Calculated properties

When a Hf$_3$Sc/a-HfO$_2$ stack is calculated with r²SCAN with HSE06 band edges (remark: a learned potential made the glass; doubtful), the p-type Schottky barrier is 4.39 eV.

We ran r²SCAN with HSE06 band edges on Pt on amorphous SiO2 (remark: a learned potential made the glass; doubtful) and found that its p-type Schottky barrier is 4.12 eV.